First-principles data

Bi16Te3 in R-3m by r2SCAN+rVV10 (remark: metallic, and in good metals electrons carry most of the heat) → bulk over shear modulus 1.96, longitudinal sound speed 2.56 km/s, transverse sound speed 1.41 km/s, mean sound speed 1.57 km/s, Debye temperature 143 K, minimum lattice thermal conductivity 0.28 W/(m K)
CrSi2-type NbGe2 by r²SCAN → energy of formation -0.3 eV/atom; vs lab value: formation enthalpy -87.1 kJ/mol (hexagonal, 298 K, derived from disproportionation temperature and thermodynamic data)
Y4MgGa12 in Im-3m by r²SCAN → energy of formation -0.5 eV/atom
Y2ZrSe5 in Cmcm by r2SCAN+rVV10 → volume 30 Å³/atom
MgRhPt2 in Cmmm by r²SCAN → electrons per atom (filled shells, Rh 4d) 8.3, band centre from the Fermi level (filled shells, Rh 4d) -2.59 eV, electrons per atom (filled shells, Pt 5d) 9.1, band centre from the Fermi level (filled shells, Pt 5d) -3.55 eV
LaRhBi2 in I4/mmm by HSE → calculated band gap 0.0 eV
Li4MnSbO6 in C2 by r2SCAN+U → electron density of states mass 9.7 m_e, effective density of conduction states at 300 K 7.6e+20 per cm³, distance to the next conduction band of its spin 1.49 eV, hole mass 8.1 m_e, hole density of states mass 7.6 m_e, effective density of valence states at 300 K 5.2e+20 per cm³
Ag4Mn3Te8 in R-3m by r2SCAN+rVV10 → resistivity times mean free path along worst axis 23.8 ×10⁻¹⁶ Ω m², spin polarisation of current 43 %
NiRhIn2 in P4/mmm by r²SCAN → reflectance (450 nm) 38 %, reflectance (550 nm) 45 %, reflectance (633 nm) 46 %, reflectance (650 nm) 48 %
LaPdGeP in P4/nmm by r²SCAN → states at the Fermi level per eV per atom of its element (La 5d) 0.43, states at the Fermi level per eV per atom of its element (La 4f) 0.087, states at the Fermi level per eV per atom of its element (Pd 4d) 0.40, states at the Fermi level per eV per atom of its element (Ge 4s) 0.061, states at the Fermi level per eV per atom of its element (Ge 4p) 0.43, states at the Fermi level per eV per atom of its element (P 3p) 0.21
KGa(SO4)2 in C2/m by r²SCAN → energy of formation -1.8 eV/atom
Na2CeSbTe4 in P2/m by r2SCAN+rVV10 → site moments (Ce) 1.04 μB
ZnGeO3 in Amm2 by r²SCAN → field gradient Vzz (Zn) 9.34 ×10²¹ V/m², field gradient's asymmetry (Zn) 0.00, quadrupole coupling size (Zn) 27.5 MHz, highest NQR line (Zn) 8.26 MHz, field gradient Vzz (Ge) -11.3 ×10²¹ V/m², field gradient's asymmetry (Ge) 0.04
Mg2RuGa6 in P-3m1 by r²SCAN → wavelength (dip in reflectance) 580 nm, reflectance (dip in reflectance) 55 %
Pb2Al2Si2O9 in Pbcn by r²SCAN → energy of formation -2.7 eV/atom
La2Rh2Ir5 in R-3m, 193Ir Mössbauer resonance by r²SCAN → mean isomer shift against Ir metal 1.21 mm/s